Calculated properties

[DFT-PBEsol] BiLa8P6S in No. 225: bulk modulus = 76 GPa
[r2SCAN+U] MnTiO3 (manganese titanate) in No. 161: net moment = 0.00 μB per atom